HSEsol run on Mg8Zn3GaSe12 [Cm] finished: E_form = -1.16 eV/atom
r2SCAN run on rhombohedral O14 Ru3 Ti1 Tl4 [#166] finished: magnetic moment per atom = 0.27 Bohr magnetons per atom
r2SCAN, against HSE06's band edges run on Ca3PbO [P63/mmc], interstitial H finished: E_f(H_i⁺, E_F = E_VBM) = 1.31 eV
r2SCAN run on tetragonal Co1 Mn1 N2(110) surface [#122] finished: surface formation energy = 1.58 J m⁻²
r2SCAN run on orthorhombic O5 Sb2 Si1(110) surface [#36] finished: surface formation energy = 0.46 J m⁻²
r2SCAN run on La2Lu3YMoSb2 [Pmm2] finished: magnetic moment per atom = 0.20 Bohr magnetons per atom
r2SCAN run on tetragonal Ba8 O15 [#129] finished: cell volume per atom = 17.1 Å³/atom
r2SCAN run on orthorhombic Al1 Ca1 Cr1 O4 [#62] finished: E_form = -3.01 eV/atom
r2SCAN run on Sm2FeRh5B2 [P4/mbm], (101) surface finished: vacuum work function = 3.25 eV
r2SCAN run on tetragonal Hf1 Pt4 [#87] finished: E_form = -0.79 eV/atom
r2SCAN run on orthorhombic As2 Ga4 O9(011) surface [#66] finished: surface formation energy = 0.93 J m⁻²
r2SCAN run on cubic Al1 Cr1 Mn2 [#225] finished: cell volume per atom = 14.5 Å³/atom
r2SCAN run on SrLa2Al3O9 [P-3m1], (10-10) surface finished: surface formation energy = 1.42 J m⁻²
r2SCAN run on Mn3Fe3OsN7 [R3], no spin finished: density = 7.66 g/cm³, atomisation energy per atom = 4.69 eV/atom, Fermi-level density of states = 0.696 per eV per atom
r2SCAN run on triclinic Ba1 F4 O2 Te1 [#1] finished: bulk elastic modulus = 41 GPa
r2SCAN+rVV10 run on monoclinic Cu1 In2 Se4 V1(001) surface [#5] finished: surface formation energy = 0.21 J m⁻²
r2SCAN run on hexagonal Os4 Y1 Zr1(11-22) surface [#186] finished: surface formation energy = 2.55 J m⁻²
r2SCAN run on orthorhombic Ge1 Lu1 Ni1(210) surface [#62], treated as non-magnetic finished: surface formation energy = 1.60 J m⁻²
HSE06 run on monoclinic Ge2 Si2 Sn1 [#12] finished: theoretical smallest direct band-gap energy E_g,dir = 0.31 eV, theoretical E_g^SOC = 0.24 eV
r2SCAN run on tetragonal Cu1 Ge4 P2 Pd1 S2 Zr4 [#115] finished: density = 6.63 g/cm³, energy relative to the most stable decomposition products = 128 meV/atom, atomisation energy per atom = 5.15 eV/atom, Fermi-level density of states = 0.35 per eV per atom
r2SCAN+U run on trigonal Cd1 Mn1 O6 Te1 [#149] finished: density = 6.05 g/cm³, energy relative to the most stable decomposition products = -58 meV/atom
HSE06 run on Mg63Zn8SiN48 [P3] finished: theoretical band gap = 0.70 eV
r2SCAN run on tetragonal In2 Pd1 Pt1(102) surface [#123] finished: surface formation energy = 0.80 J m⁻²
HSE06 run on monoclinic Al1 Ga1 Nd1 O6 Tb1 [#4] finished: density = 7.58 g/cm³, energy relative to the most stable decomposition products = 33 meV/atom